{"formula": "B8P3As2Sb3", "sg": "P3m1", "xc": "DFT-PBE", "D_calc [g/cm3]": 4.890, "average nearest-neighbor distance ⟨d_NN⟩ [Å]": 2.068, "lattice parameter a [Å]": 3.450, "lattice parameter c [Å]": 22.89, "B-site bond length averaged over the 4 nearest neighbours [Å]": 2.126}
{"formula": "BiCuAg2", "sg": "Pmm2, No. 25", "xc": "DFT-PBE", "D_calc [g/cm3]": 10.21, "average nearest-neighbor distance ⟨d_NN⟩ [Å]": 2.853, "lattice parameter a [Å]": 4.613, "length of lattice vector b [Å]": 6.043, "lattice parameter c [Å]": 5.698, "Bi-site bond length averaged over the 12 nearest neighbours [Å]": 3.120}
{"formula": "GaAl2Y3O9", "sg": "P-3m1, No. 164", "xc": "DFT-PBE", "D_calc [g/cm3]": 5.592, "average nearest-neighbor distance ⟨d_NN⟩ [Å]": 2.017, "lattice parameter a [Å]": 5.307, "lattice parameter c [Å]": 6.506, "Y-site bond length averaged over the 12 nearest neighbours [Å]": 2.655}
{"formula": "BP (boron phosphide)", "sg": "P-6m2, No. 187", "measured": "BP (cubic, F-43m): density 2.9 g/cm³ (298 K)", "xc": "rev-vdW-DF2", "D_calc [g/cm3]": 2.171, "average nearest-neighbor distance ⟨d_NN⟩ [Å]": 1.853, "lattice parameter a [Å]": 3.210, "lattice parameter c [Å]": 7.165, "P-site bond length averaged over the 3 nearest neighbours [Å]": 1.853}